We ran transition-state theory on HSE06-D3(BJ)//r2SCAN+rVV10 on the reaction O-[C3H9Si]* + Ta(NtBu)(NMe2)3 → O-Ta(NtBu)(NMe2)2* + [C3H9Si]NMe2 (Ta(NtBu)(NMe2)3 = (tert-butylimido)tris(dimethylamido)tantalum) at a full inhibitor layer of (dimethylamino)trimethylsilane (bound by SiMe3(NMe2) + H* → SiC3H9* + C2H7N; 2.8 per nm²) on amorphous SiO2 with 4.1 OH per nm² (1.45 nm² cell, gas at 10 Pa) (remark: not checked against measurements; from a constrained structure, not a true saddle; one patch of a glass that a learned potential made; the slab has a lower form; with estimated vibrations) and found that its log10 of the rate constant of the reaction from the adsorbed state in s⁻¹ (250 °C) is -15.4.

We ran transition-state theory on optB88-vdW//r2SCAN+rVV10 on the reaction MoO2Cl2 → MoO2Cl* + Cl* at a full inhibitor layer of aniline (bound by aniline → C6H6N* + ½ H2; 3.7 per nm²) on pristine Cu(110) (1.08 nm² supercell, gas pressure 10 Pa) (remark: not checked against measurements; an inhibitor lifts off the surface, over an unknown barrier; from a constrained structure, not a true saddle; includes a rearrangement of the surface; the inhibitors move aside, over an unknown barrier; the top may be a constrained point on the way into the layer; with estimated vibrations) and found that its log10 of the rate constant of the reaction from the adsorbed state in s⁻¹ (400 °C) is -0.6.

We ran transition-state theory on HSE06-D3(BJ)//r2SCAN+rVV10 on the reaction O-[C2H6ClSi]* + HfCl4 → O-HfCl3* + [C2H6ClSi]Cl at a full inhibitor layer of dichlorodimethylsilane (bound by SiMe2Cl2 + H* → SiC2H6Cl* + HCl; 3.3 per nm²) on amorphous HfO2 with 6.7 OH per nm² (1.19 nm² cell, gas at 10 Pa) (remark: not checked against measurements; from a constrained structure, not a true saddle; one patch of a glass that a learned potential made; with estimated vibrations) and found that its log10 of the rate constant of the reaction from the adsorbed state in s⁻¹ (250 °C) is -11.0.

We ran transition-state theory on r2SCAN+rVV10 on the reaction [C2H5O]* + RuCp2 → C5H5* + [C2H5O]Ru(C5H5) (RuCp2 = bis(cyclopentadienyl)ruthenium) at a full inhibitor layer of ethanol (bound by EtOH → C2H5O* + ½ H2; 5.7 per nm²), less one molecule per cell, on pristine Ru(0001) (1.57 nm² supercell, gas pressure 10 Pa) (remark: not checked against measurements; a lower path may exist; an inhibitor lifts off the surface, over an unknown barrier; from a constrained structure, not a true saddle; with estimated vibrations) and found that its log10 of the rate constant of the reaction from the adsorbed state in s⁻¹ (250 °C) is -3.9.

We ran transition-state theory on optB88-vdW//r2SCAN+rVV10 on the reaction [C6H17N2Si]* + Mo(MeCp)(CO)2(NO) → [C6H17N2Si]Mo(MeCp)(CO)(NO)* + CO (Mo(MeCp)(CO)2(NO) = dicarbonyl(methylcyclopentadienyl)(nitrosyl)molybdenum) at a full inhibitor layer of bis(dimethylamino)dimethylsilane (bound by SiMe2(NMe2)2 → SiC6H17N2* + ½ H2; 2.0 per nm²) on pristine Mo(110) (1.54 nm² supercell, gas pressure 10 Pa) (remark: not checked against measurements; an unconfirmed saddle; with estimated vibrations) and found that its log10 of the rate constant of the reaction from the adsorbed state in s⁻¹ (250 °C) is -11.0.

We ran transition-state theory on optB88-vdW//r2SCAN+rVV10 on the reaction O-[C3H9Si]* + WOCl4 → O-WOCl3* + [C3H9Si]Cl at a full inhibitor layer of (dimethylamino)trimethylsilane (bound by SiMe3(NMe2) + H* → SiC3H9* + C2H7N; 2.7 per nm²), less one molecule per cell, on OH-terminated amorphous Al2O3 (7.2 OH nm⁻²) (1.11 nm² supercell, gas pressure 10 Pa) (remark: not checked against measurements; one patch of a glass that a learned potential made; the slab has a lower form; with estimated vibrations) and found that its log10 of the rate constant of the reaction from the adsorbed state in s⁻¹ (400 °C) is 2.9.

We ran transition-state theory on rev-vdW-DF2//r2SCAN+rVV10 on the reaction Si2Cl6 → SiCl3* + SiCl3* at a full inhibitor layer of butanethiol (bound by BuSH → C4H9S* + ½ H2; 5.6 per nm²), less one molecule per cell, on clean (100) surface of TiN (1.78 nm² supercell, gas pressure 10 Pa) (remark: not checked against measurements; from a constrained structure, not a true saddle; the reference layer relaxed to a lower form; with estimated vibrations) and found that its log10 of the rate constant of the reaction from the adsorbed state in s⁻¹ (400 °C) is -13.9.

When the reaction HfCl4 → HfCl3* + Cl* at a full inhibitor layer of butanethiol (bound by BuSH + OH* → C4H9S* + H2O; 5.8 per nm²), less one molecule per cell, on hydroxylated hexagonal La2O3(0001) (10.0 OH/nm²) (1.20 nm² supercell, gas pressure 10 Pa) is calculated with transition-state theory on optB88-vdW//r2SCAN+rVV10 (remark: not checked against measurements; from a constrained structure, not a true saddle; other bonds change too; the inhibitors move aside, over an unknown barrier; the slab has a lower form; the surface has many forms, and lower ones may exist; the top may be a constrained point on the way into the layer; with estimated vibrations), the log10 of the rate constant of the reaction from the adsorbed state in s⁻¹ (250 °C) is 4.3.

When the reaction [C6H6N]* + HfCp2Cl2 → Cl* + [C6H6N]Hf(C5H5)2Cl* (HfCp2Cl2 = dichlorobis(cyclopentadienyl)hafnium) at a full inhibitor layer of aniline (bound by aniline → C6H6N* + ½ H2; 2.7 per nm²), less one molecule per cell, on pristine W(110) (1.48 nm² supercell, gas pressure 10 Pa) is calculated with transition-state theory on rev-vdW-DF2//r2SCAN+rVV10 (remark: not checked against measurements; from a constrained structure, not a true saddle; with estimated vibrations), the log10 of the rate constant of the reaction from the adsorbed state in s⁻¹ (250 °C) is -3.0.

When the reaction O-H* + Ru(PhEt)(Et-chd) → O-Ru(PhEt)(Et-chd·H)* (Ru(PhEt)(Et-chd) = (1-ethyl-1,4-cyclohexadiene)(ethylbenzene)ruthenium) on model native oxide of Mo: a-MoO3, 4.1 OH nm⁻² (1.46 nm² supercell, gas pressure 10 Pa) is calculated with transition-state theory on optB88-vdW//r2SCAN+rVV10 (remark: r2SCAN+rVV10 missed its lab check on sticking probabilities; a lower path may exist; an upper limit; from a constrained structure, not a true saddle; one patch of a glass that a learned potential made; with estimated vibrations), the log10 of the rate constant of the reaction from the adsorbed state in s⁻¹ (250 °C) is -3.3.

We ran transition-state theory on HSE06-D3(BJ)//r2SCAN+rVV10 on the reaction O-H* + Ru(tmm)(CO)3 → O-Ru(CO)3(tmm·H)* (Ru(tmm)(CO)3 = tricarbonyl(trimethylenemethane)ruthenium) at a full inhibitor layer of aniline (bound by aniline + OH* → C6H6N* + H2O; 3.6 per nm²), less one molecule per cell, on wurtzite CoO(0001) with 5.7 bridging OH per nm² (a model of native cobalt oxide) (1.40 nm² supercell, gas pressure 10 Pa) (remark: not checked against measurements; a higher saddle may lie on the way; an unconfirmed saddle; with estimated vibrations) and found that its log10 of the rate constant of the reaction from the adsorbed state in s⁻¹ (250 °C) is 0.5.